First-principles data

gaseous MoOCl(NEt2), name: chloro(diethylamido)oxomolybdenum by ωB97M-V without VV10//ωB97X-D3(BJ) (remark: a ground state's spin is unsure) => μ 4.36 D
a parallel bilayer of H-MoTe2 sliding from AbA BcB to AbA CaC stacking, at -2% biaxial strain, sites lettered from the bottom, anions in capitals by rev-vdW-DF2 (remark: the same calculation in r2SCAN+rVV10 missed its lab check; sensitive to the choice of valence shells) => shear DW width (FK model) 3.62 nm
wurtzite AlN with Ca on 16.7% of the cation sites and Si on 16.7% of the cation sites, (0001) film at -3% biaxial strain, one quasi-random Al32Ca8Si8N48 cell by r2SCAN+rVV10 => ECN of Al 3.8, average bond length of Al 1.869 angstrom, ECN of Ca 4.0, average bond length of Ca 2.227 angstrom, ECN of Si 3.8, average bond length of Si 1.754 angstrom
short-circuited Ru(0001)/wurtzite AlN(0001)/Ru(0001) capacitor, 12 cation planes thick, hcp Ru strained to fit the film, abrupt single-domain model, planes counted from the interface that the polarization points away from by r2SCAN+rVV10 (remark: not checked against measurements) => layer-projected DOS at the Fermi energy, cation layer 7 5.9e-07 per eV per cation, layer-projected DOS at the Fermi energy, cation layer 8 5.7e-06 per eV per cation, layer-projected DOS at the Fermi energy, cation layer 9 2.4e-05 per eV per cation, layer-projected DOS at the Fermi energy, cation layer 10 0.00036 per eV per cation, layer-projected DOS at the Fermi energy, cation layer 11 0.0034 per eV per cation, layer-projected DOS at the Fermi energy, cation layer 12 0.0099 per eV per cation
gas-phase dissociation GeH2(SMe2) → GeH(SMe2) + H by PBE0-D3(BJ)//ωB97X-D3(BJ) (remark: not checked against measurements) => BDE at 0 K 2.85 eV
nickel (No. 225), under (111)[11-2] shear, all other stress components relaxed by GGA-PBEsol (remark: not checked against measurements) => engineering shear strain at peak shear stress 14 %
vacant O site near the interface of the ZrO2/SiO2 stack on the (001) face of Si, in a-SiO2, 2.2 Å from the Si(001)/SiO2 interface (top Si face, interface 1), site bonded to 2 Si by HSE (remark: one site in one model; one charge is only metastable; not converged with the cell's size; this method missed its lab check) => (+2/+1) charge transition level above the Si VBM -0.83 eV, energy from the +2/+1 defect level up to the conduction band minimum of silicon 1.96 eV, Fermi level above the amorphous SiO2 VBM at which charge states +2 and +1 have equal formation energy 2.96 eV, (+2/+1) charge transition level below the CBM of amorphous SiO2 4.51 eV, Fermi level above the amorphous ZrO2 VBM at which charge states +2 and +1 have equal formation energy 2.26 eV, (+2/+1) charge transition level below the CBM of amorphous ZrO2 2.80 eV
SiMe3(NEt2) adsorbed on dried amorphous SiO2, with strained, exposed Si and 1.4 free OH per nm², coverage 0.69 per nm², intact by r2SCAN+rVV10 (remark: one small patch, and a learned potential made the glass; the surface is metastable, as it has a lower form) => shortest interfacial N-Si bond, adsorbate N to substrate Si 2.00 angstrom, largest-magnitude change in Si-N bond length on adsorption (signed) 0.142 angstrom, largest-magnitude change in C-N bond length on adsorption (signed) 0.068 angstrom, largest-magnitude change in Si-C bond length on adsorption (signed) -0.017 angstrom
TiO2 (rutile phase, 8-f.u. supercell, 6 Ti replaced with Zr), space group Cm, single quasi-random configuration, relaxed stress-free cell, referred to ideal rutile axes with a ≤ b by GGA-PBEsol (remark: not checked against measurements; undoped rutile TiO2 comes out much too soft; includes local shifts around the defects) => site-averaged Ti polar displacement δa 0.113 angstrom, average polar displacement of Ti along b 0.113 angstrom, mean Ti polar displacement ⟨uc⟩ 0.009 angstrom
N on O's site in amorphous InGaZnO4 (cooled at 3 K/ps), at an O site originally bonded to Ga at 1.84 Å, In at 2.06 Å, In at 2.12 Å, Fermi level at the conduction band minimum, against ½N2 and ½O2 by HSE06 (relaxed in HSE06) (remark: a learned potential made the glass; not checked against measurements, and a related check on crystals missed; one site in one model) => charged-state formation energy (q = +1) 5.71 eV, charged-state formation energy (q = 0) 4.56 eV, charged-state formation energy (q = -1) 3.65 eV
RuO(OH)2 → RuO(OH) + OH (gas phase) by B2GP-PLYP-D3(BJ)//ωB97X-D3(BJ) (remark: not checked against measurements; a ground state's spin is unsure) => BDE at 0 K 3.37 eV
amorphous In-Ga-Zn oxide (In:Ga:Zn = 10:1:1), O atom (bonded to 2 In and 1 Ga; 2.92 Å from the defect) at an O vacancy holding one H (charge +1; as H on metal; the missing O was bonded to 3 In; nearest metals In at 1.8 Å, In at 2.2 Å, In at 2.3 Å, In at 3.2 Å and In at 3.6 Å) by r²SCAN (remark: such values missed their lab check; a learned potential made the glass) => NQCC C_Q for ¹⁷O 5.02 MHz, η (EFG) 0.59
the aqueous cleavage of the In-O bond of In(OH)2(H2O)-OIn(OH)2(H2O) (a cluster model of In2O3) by H2PO4⁻, 3 further explicit waters, etchant at 1 mol/L, a path on which the metal first binds the new group by ωB97M-V/SMD//B3LYP-D4 (remark: this method missed its lab check; the metal has fewer neighbors than in many solids, so may react far more easily than its film; the metal may hold too few waters; ωB97M-V's barriers on metals are below measured ones; forms with a further bridge, which can be much lower, were left out) => electronic part (gas phase) of the Gibbs activation barrier at 25 °C 135.2 kJ/mol, continuum solvation contribution to the Gibbs energy of activation at 25 °C -90.8 kJ/mol, ZPE correction to the activation free energy at 25 °C -0.3 kJ/mol, thermal enthalpy part of the Gibbs energy barrier at 25 °C -2.8 kJ/mol, contribution of the entropy of activation to ΔG‡ at 25 °C (−TΔS‡) 5.4 kJ/mol
tetragonal (P42/nmc) HfO2 with Sn on 3.12% of the cation sites and uncompensated vacancies on 1.56% of the O sites, stress-free, one quasi-random Hf31SnO63 cell by r2SCAN+rVV10 => volume per cation 33.08 Å3
8-formula-unit perovskite SrTiO3 cell containing 2 Ga in place of Ti and 1 vacant O site, lowest arrangement found, stress-free, space group Pmm2, pseudocubic axes a ≤ b ≤ c, single domain at 0 K and fixed strain by r2SCAN+rVV10 with PBEsol's Born charges and ε∞ (remark: this method missed its lab check; a very soft mode makes the permittivity uncertain along one axis; functionals disagree over twofold along one direction; the cell is polar, so this may be a frozen ferroelectric's response; its symmetry isn't settled; omits the quantum motion that keeps real SrTiO3 non-polar) => avg. static dielectric constant κ 273, εa(0) 132, lower bound on the static permittivity along b 130, c-axis static κ 500
interstitial hydrogen at the coincidence boundary between the (110) face of tetragonal MoSi2 and the N-terminated TiN(111) surface, 1 solute per 0.71 nm², 4:9 surface unit cell match, twist angle 0.1°, TiN strain 0.9% and 0.6% by RPBE (remark: the same calculation in r2SCAN missed its lab check; an idealized interface, with no sites tried inside the TiN; the fracture surfaces are metastable) => Rice-Wang change in cleavage work per impurity atom (negative when embrittling), impurity left on the MoSi2 side of the cleaved interface -0.71 eV